DFT results

Within r2SCAN, a neutral Nb-on-Mo antisite (site 1 of 5) in Nb3Mo5CN7 [Pm] (32-atom cell) is found to have an average nearest-neighbor outward relaxation at the defect site of 0.023 Å and a maximum host-atom displacement Δr_max of 0.032 Å.
The point defect Au_{Sb}^0 in hexagonal Au2Ga2Sb [P63/mmc] (30-atom cell) was studied in r2SCAN, where its average nearest-neighbor outward relaxation at the defect site equals -0.005 Å and its maximum host-atom displacement Δr_max equals 0.082 Å.
A neutral La vacancy in LaAg3In2 [P63/mmc] (36-atom cell) was studied in r2SCAN, where its average nearest-neighbor outward relaxation at the defect site equals -0.106 Å and its maximum host-atom displacement Δr_max equals 0.262 Å.
Within r2SCAN, a neutral Fe vacancy in HfFe4Ge2 [P42/mnm] (28-atom cell) is found to have an average nearest-neighbor outward relaxation at the defect site of -0.066 Å and a maximum host-atom displacement Δr_max of 0.284 Å.
The point defect Au_{Pt}^0 (site 3 of 3) in orthorhombic La4Pt3Au [Pmm2] (32-atom cell) was studied in r2SCAN, where its average nearest-neighbor outward relaxation at the defect site equals 0.053 Å and its maximum host-atom displacement Δr_max equals 0.090 Å.
The point defect Vac_{Ni}^0 in tetragonal ZrNi4P2 [P42/mnm] (28-atom cell) was studied in r2SCAN, where its average nearest-neighbor outward relaxation at the defect site equals -0.031 Å and its maximum host-atom displacement Δr_max equals 0.107 Å.
Within r2SCAN, the point defect Vac_{Ni}^0 (site 2 of 2) in monoclinic FeCoNiB3 [Cm] (36-atom cell) is found to have an average nearest-neighbor outward relaxation at the defect site of -0.020 Å and a maximum host-atom displacement Δr_max of 0.069 Å.
The point defect Vac_{Cu}^0 in tetragonal KCuH2 [I-42d] (32-atom cell) was studied in r2SCAN, where its average nearest-neighbor outward relaxation at the defect site equals 0.092 Å and its maximum host-atom displacement Δr_max equals 0.565 Å.
The point defect Zn_{Zr}^0 (site 2 of 2) in tetragonal ScZr4Zn5 [P4/mmm] (40-atom cell) was studied in r2SCAN, where its average nearest-neighbor outward relaxation at the defect site equals -0.179 Å and its maximum host-atom displacement Δr_max equals 0.179 Å.
The point defect Va_{Sn}^0 (site 3 of 4) in trigonal VSn4S5Se5 [P3m1] (45-atom cell) was studied in rVV10, where its average nearest-neighbor outward relaxation at the defect site equals -0.152 Å and its maximum host-atom displacement Δr_max equals 0.180 Å.
The point defect Hf_{Zr}^0 in monoclinic HfZrTiN3 [P2/m] (24-atom cell) was studied in r2SCAN, where its average nearest-neighbor outward relaxation at the defect site equals -0.037 Å and its maximum host-atom displacement Δr_max equals 0.040 Å.
Within r2SCAN+D3(BJ), the point defect S_{Te}^0 (site 2 of 3) in trigonal In8Te3Se4S [P3m1] (48-atom cell) is found to have an average nearest-neighbor outward relaxation at the defect site of -0.137 Å and a maximum host-atom displacement Δr_max of 0.137 Å.
The point defect Vac_{K}^0 (4-fold site) in monoclinic K3LiIrO4 [C2/c] (36-atom cell) was studied in r2SCAN, where its average nearest-neighbor outward relaxation at the defect site equals 0.124 Å and its maximum host-atom displacement Δr_max equals 0.293 Å.
A neutral Se vacancy (site 3 of 3) in La6PtSe5 [C2/m] (36-atom cell) was studied in r2SCAN, where its average nearest-neighbor outward relaxation at the defect site equals 0.018 Å and its maximum host-atom displacement Δr_max equals 0.068 Å.
Within r2SCAN, the point defect W_{Co}^0 in orthorhombic WCoPt [Imm2] (27-atom cell) is found to have an average nearest-neighbor outward relaxation at the defect site of 0.015 Å and a maximum host-atom displacement Δr_max of 0.083 Å.
Within r2SCAN, the point defect Vac_{Ag}^0 in monoclinic BaAgAuSnSe4 [C2] (32-atom cell) is found to have an average nearest-neighbor outward relaxation at the defect site of 0.084 Å and a maximum host-atom displacement Δr_max of 0.479 Å.
Within r2SCAN, a neutral Ca vacancy in CaRh2GeP [I4mm] (25-atom cell) is found to have an average nearest-neighbor outward relaxation at the defect site of -0.003 Å and a maximum host-atom displacement Δr_max of 0.057 Å.
Within r2SCAN, the point defect Va_{Ga}^0 (7-fold site) in orthorhombic HfV6Ga6 [Immm] (26-atom cell) is found to have an average nearest-neighbor outward relaxation at the defect site of -0.050 Å and a maximum host-atom displacement Δr_max of 0.158 Å.
The point defect Vac_{Zn}^0 (site 4 of 4) in trigonal YSc3Zn8 [P3m1] (36-atom cell) was studied in r2SCAN, where its average nearest-neighbor outward relaxation at the defect site equals -0.002 Å and its maximum host-atom displacement Δr_max equals 0.118 Å.
Within r2SCAN, the point defect Vac_{In}^0 (next to 4 In and 1 Te) in orthorhombic In5Bi2Te [Fmm2] (32-atom cell) is found to have an average nearest-neighbor outward relaxation at the defect site of -0.095 Å and a maximum host-atom displacement Δr_max of 0.262 Å.
Within r2SCAN+D3(BJ), a neutral Zr vacancy (next to 2 S and 4 Se) in HfZrSSe3 [P2/m] (24-atom cell) is found to have an average nearest-neighbor outward relaxation at the defect site of -0.194 Å and a maximum host-atom displacement Δr_max of 1.545 Å.
The point defect Vac_{Hf}^0 in hexagonal HfIrIn [P-62m] (27-atom cell) was studied in r2SCAN, where its average nearest-neighbor outward relaxation at the defect site equals -0.020 Å and its maximum host-atom displacement Δr_max equals 0.244 Å.
The point defect Vac_{Sb}^0 in monoclinic Sr2LaSbO6 [P21/c] (40-atom cell) was studied in r2SCAN, where its average nearest-neighbor outward relaxation at the defect site equals 0.170 Å and its maximum host-atom displacement Δr_max equals 0.510 Å.
Within r2SCAN, the point defect Au_{Nb}^0 (next to 14 Nb) in tetragonal Nb5Au2 [I4/mmm] (35-atom cell) is found to have an average nearest-neighbor outward relaxation at the defect site of 0.015 Å and a maximum host-atom displacement Δr_max of 0.045 Å.